{"compound": "beta-Ga2O3 (010) (clean surface)", "system": "surface Ga atom (bonded to 3 O, and to Br of the adsorbate; 0.1 Å below the adsorbate-free surface's top heavy atom; Ga-O 1.81 to 1.87 Å, Ga-adsorbate Br 2.41 Å) beside reacted HBr (split into Br (on Ga) and H (on O)), at a coverage of 0.73/nm²", "method": "HSE06 ΔSCF on r²SCAN+rVV10 geometries", "remark": "its lab check passed, but had no case like this; the surface is metastable, as it has a lower form; other products may be lower", "ΔE_B(Ga 2p3/2) relative to the substrate line [eV]": 0.90}
{"compound": "a-HfO2-coated a-In2O3", "system": "added N atom (bonded to 2 In at 2.04 to 2.08 Å and 2 Hf at 2.06 to 2.18 Å; 0.1 Å into the amorphous In2O3 from the interface) at an O vacancy with 2 N in place of 2 O beside it (charge +6; 0.7 Å into the amorphous In2O3 from the interface) in a stack", "method": "r²SCAN ΔSCF on HSE06 geometries", "remark": "atoms' shifts narrowly missed their lab check; one small model of the interface; includes a wider rearrangement of the stack; an unsure alignment; atoms move off their sites; the defect has rebonded away from its first site", "N 1s core level to amorphous In2O3 VBM energy separation (calibrated to one measured peak) [eV]": 394.38}
{"compound": "As substituting for Si at the coincidence interface of tetragonal MoSi2(110) with bcc Ta(110)", "system": "one solute atom per 1.06 nm², matched at 3:7 surface cells, rotated by 24.7°, Ta strained by 1.4% and -3.1%", "method": "RPBE", "remark": "not checked against measurements; an idealized interface, with no sites tried inside the Ta", "minimum segregation energy over all sites, relative to a substitutional site in bulk MoSi2 (negative if bound) [eV]": -0.39}
{"compound": "gaseous WCpH2", "system": "name: (cyclopentadienyl)dihydridotungsten", "method": "binary-encounter-Bethe (BEB) theory on G0W0 levels//ωB97X-D3(BJ)", "remark": "not checked against measurements; a ground state's spin is unsure", "peak total electron-impact ionisation cross-section [Å²]": 18.9, "electron ionization (EI) cross-section peak energy [eV]": 67}
{"compound": "Si adatom on the Si-terminated (101) surface of C11b WSi2", "system": "ideal bulk truncation, energetically most favorable termination", "method": "RPBE + transition-state theory with r²SCAN vibrations", "remark": "the same calculation in r2SCAN missed its lab check on pure metals' adatoms; this ideal face wouldn't be stable in equilibrium", "log10 of the defect diffusion coefficient in cm²/s at 300 °C perpendicular to [010]": -7.2}
{"compound": "LaCl3 in its bulk form", "space_group": "P63/m", "system": "etch reaction LaCl3(s) + iPrOH(g) → LaCl2(OiPr)(g) + HCl(g)", "method": "rev-vdW-DF2//r²SCAN+rVV10", "remark": "only r2SCAN+rVV10 has a lab check's verdict", "overall ΔE per removed atom [eV]": 3.51}
{"compound": "quartz (SiO2)", "space_group": "P3221", "system": "complex formed by Sn replacing Si and interstitial Cu, charge 0, spin 1/2, about C1 symmetry, nucleus: O with 1 Si at 1.61 Å, 1 Cu at 1.97 Å and 1 Sn at 2.10 Å, 2.1 Å from the atom with the most spin", "method": "PBEsol on HSE06 geometries", "remark": "this charge is never the stable one; the sign means little, as η is near 1", "e²qQ/h for ¹⁷O [MHz]": -3.79}
{"compound": "Ge", "system": "P-vacancy complex, at the measured lattice, charge 0, spin 1/2, about Cs symmetry, nucleus: Ge with 3 Ge at 2.46 to 2.48 Å, with the most spin", "method": "r²SCAN on HSE06 geometries", "remark": "probably depends on the cell's size; sensitive to the k-mesh; rough, as it's sensitive to the k-mesh; the isotropic part lacks core polarization", "isotropic component of the germanium-73 hyperfine tensor [MHz]": -154, "b(⁷³Ge) (hyperfine tensor with A∥ = a + 2b) [MHz]": -14.1}
{"compound": "hydrogen adatom on fluorine-precovered rhodium (111) (9.9 × 10¹⁴ F atoms/cm²)", "system": "lateral cell area: 1.01 nm²", "method": "RPBE//rev-vdW-DF2", "remark": "the same calculation in rev-vdW-DF2 missed its lab check on clean surfaces", "E_f [reference species: H2(g)] [eV]": -0.19, "change in adsorbate binding energy from the clean surface (positive = weakened, negative = strengthened) [eV]": 0.18}
{"compound": "monoclinic HfO2", "system": "complex formed by La replacing Hf and W replacing Hf, charge -2, spin 3/2, about C1 symmetry, nucleus: Hf with 7 O at 2.06 to 2.19 Å, 3.2 Å from the atom with the most spin", "method": "HSE06", "site spin magnetisation (Voronoi-cell integration) [electrons]": 0.006, "site-projected net spin of s character (PAW sphere) [electrons]": 0.001, "integrated d spin density inside the atomic PAW sphere [electrons]": 0.004}
{"compound": "amorphous In-Ga-Zn oxide (In:Ga:Zn = 2:1:1)", "system": "O atom (bonded to 1 In, 1 Ga and 2 Zn; 3.82 Å from the defect) at an O vacancy holding one H (charge -1; as H on metal; the missing O was bonded to 1 In, 1 Ga and 1 Zn; nearest metals Zn at 1.5 Å, Ga at 1.8 Å, In at 2.0 Å, Ga at 2.7 Å and Zn at 3.5 Å)", "method": "r2SCAN", "remark": "not checked against measurements; a learned potential made the glass; the structure isn't a minimum in HSE06; it may ionize in a larger cell; metals trap two of the electrons, and in HSE06 such forms are almost never as stable as charge +1; without the cell's charged background, about 0.2 eV higher per unit of positive charge; with the core hole its sign may differ", "O 1s BE shift (initial state only) vs. mean O BE of the defect-free film [eV]": -0.17, "initial-state O 1s core-level binding energy shift relative to the same atom in the defect-free structure [eV]": -0.08}
{"compound": "reaction SiHCl3* → SiHCl2* + Cl* on Si-terminated PtSi(011) (axes b < a < c) precovered with 6.3 Cl per nm²", "system": "lateral cell area: 1.58 nm²", "method": "rev-vdW-DF2", "remark": "this method missed its lab check on clean surfaces' barriers; the barrier may be too high, as the path starts above the reactants' lowest state; the surface itself rearranges; the clean surface's value is doubtful; it binds differently on the clean surface", "change in transition-state energy from the clean surface, with both energies relative to the gas [eV]": 1.89}